Computed values

Ba5La3S8 (R-3m) / r2SCAN+rVV10 / interband ε_2 at 0.5 eV: 3.9 / interband ε_2 at 0.75 eV: 1.2 / interband ε_2 at 1 eV: 0.55 / interband ε_2 at 1.25 eV: 0.31 / interband ε_2 at 1.5 eV: 0.49 / interband ε_2 at 2 eV: 1.1
ScTaN2 (R3m) / DFT (r2SCAN) / interband ε_2 at 0.5 eV: 2.4 / interband ε_2 at 0.75 eV: 2.6 / interband ε_2 at 1 eV: 2.6 / interband ε_2 at 1.25 eV: 2.6 / interband ε_2 at 1.5 eV: 2.7 / interband ε_2 at 2 eV: 24
ScCoRuSi (F-43m) / DFT (r2SCAN) / interband ε_2 at 3 eV: 19 / interband ε_2 at 5 eV: 17
cubic AlTa7N8 (Fm-3m, No. 225) / DFT (r2SCAN) / interband ε_2 at 0.5 eV: 160 / interband ε_2 at 0.75 eV: 101 / interband ε_2 at 1 eV: 68 / interband ε_2 at 1.25 eV: 47 / interband ε_2 at 1.5 eV: 26 / interband ε_2 at 2 eV: 12
hexagonal NiAuS2 (P63/mmc, No. 194) / DFT (r2SCAN) / interband ε_2 at 3 eV: 9.0 / interband ε_2 at 5 eV: 11
orthorhombic Cr2Ni5Ru (Immm, No. 71) / DFT (r2SCAN) / interband ε_2 at 0.5 eV: 102 / interband ε_2 at 0.75 eV: 64 / interband ε_2 at 1 eV: 54 / interband ε_2 at 1.25 eV: 52 / interband ε_2 at 1.5 eV: 44 / interband ε_2 at 2 eV: 31
orthorhombic BaMg4Au (Pmma, No. 51) / DFT (r2SCAN) / interband ε_2 at 0.5 eV: 71 / interband ε_2 at 0.75 eV: 43 / interband ε_2 at 1 eV: 32 / interband ε_2 at 1.25 eV: 26 / interband ε_2 at 1.5 eV: 24 / interband ε_2 at 2 eV: 15
rhombohedral ordered In0.5Ga0.5O (R-3m, No. 166) / DFT (r2SCAN) / interband ε_2 at 0.5 eV: 9.3 / interband ε_2 at 0.75 eV: 7.9 / interband ε_2 at 1 eV: 6.9 / interband ε_2 at 1.25 eV: 6.7 / interband ε_2 at 1.5 eV: 7.1 / interband ε_2 at 2 eV: 9.7
tetragonal AuHfN (I4/mmm, No. 139) / DFT (r2SCAN) / interband ε_2 at 3 eV: 9.9 / interband ε_2 at 5 eV: 6.0
tetragonal YNiPdGe2 (I-4m2, No. 119) / DFT (r2SCAN) / interband ε_2 at 0.5 eV: 48 / interband ε_2 at 0.75 eV: 35 / interband ε_2 at 1 eV: 22 / interband ε_2 at 1.25 eV: 15 / interband ε_2 at 1.5 eV: 11 / interband ε_2 at 2 eV: 9.4
tetragonal Sc5Ir4Sn (P4/mmm, No. 123) / DFT (r2SCAN) / interband ε_2 at 3 eV: 11 / interband ε_2 at 5 eV: 16
monoclinic ScZr4Zn (C2/c, No. 15) / DFT (r2SCAN) / interband ε_2 at 3 eV: 15 / interband ε_2 at 5 eV: 6.7
tetragonal Sc2Mg2Hf (I4/mmm, No. 139) / DFT (r2SCAN) / interband ε_2 at 0.5 eV: 65 / interband ε_2 at 0.75 eV: 42 / interband ε_2 at 1 eV: 42 / interband ε_2 at 1.25 eV: 35 / interband ε_2 at 1.5 eV: 33 / interband ε_2 at 2 eV: 21
tetragonal Ag2CuSiTe4 (I-4, No. 82) / r2SCAN+rVV10 / interband ε_2 at 3 eV: 5.7 / interband ε_2 at 5 eV: 8.6
tetragonal PaNiRh2 (P4/mmm, No. 123) / DFT (r2SCAN) / interband ε_2 at 0.5 eV: 9.7 / interband ε_2 at 0.75 eV: 16 / interband ε_2 at 1 eV: 17 / interband ε_2 at 1.25 eV: 16 / interband ε_2 at 1.5 eV: 17 / interband ε_2 at 2 eV: 17
tetragonal TiPtAu (P4/nmm, No. 129) / DFT (r2SCAN) / interband ε_2 at 0.5 eV: 11 / interband ε_2 at 0.75 eV: 6.7 / interband ε_2 at 1 eV: 10 / interband ε_2 at 1.25 eV: 13 / interband ε_2 at 1.5 eV: 17 / interband ε_2 at 2 eV: 23
tetragonal Zn5Al4 (I4/mmm, No. 139) / DFT (r2SCAN) / interband ε_2 at 0.5 eV: 62 / interband ε_2 at 0.75 eV: 26 / interband ε_2 at 1 eV: 12 / interband ε_2 at 1.25 eV: 7.6 / interband ε_2 at 1.5 eV: 6.3 / interband ε_2 at 2 eV: 23
tetragonal LaNiCuIn2 (P4/nmm, No. 129) / DFT (r2SCAN) / interband ε_2 at 0.5 eV: 59 / interband ε_2 at 0.75 eV: 39 / interband ε_2 at 1 eV: 32 / interband ε_2 at 1.25 eV: 22 / interband ε_2 at 1.5 eV: 16 / interband ε_2 at 2 eV: 13
hexagonal americium (P63/mmc, No. 194) / DFT (r2SCAN) / interband ε_2 at 3 eV: 12 / interband ε_2 at 5 eV: 4.4
rhombohedral ScHf4C3N2 (R-3m, No. 166) / DFT (r2SCAN) / interband ε_2 at 0.5 eV: 30 / interband ε_2 at 0.75 eV: 17 / interband ε_2 at 1 eV: 6.3 / interband ε_2 at 1.25 eV: 3.9 / interband ε_2 at 1.5 eV: 7.2 / interband ε_2 at 2 eV: 6.1
orthorhombic Ti3FeRh2 (Cmmm, No. 65) / DFT (r2SCAN) / interband ε_2 at 3 eV: 18 / interband ε_2 at 5 eV: 12
hexagonal VPd3 (P63/mmc, No. 194) / DFT (r2SCAN) / interband ε_2 at 3 eV: 18 / interband ε_2 at 5 eV: 5.9
tetragonal Hf2Pd9Ga (P4/mmm, No. 123) / DFT (r2SCAN) / interband ε_2 at 3 eV: 19 / interband ε_2 at 5 eV: 8.2
FeAl2B2 (P4/mbm) / DFT (r2SCAN) / interband ε_2 at 3 eV: 18 / interband ε_2 at 5 eV: 10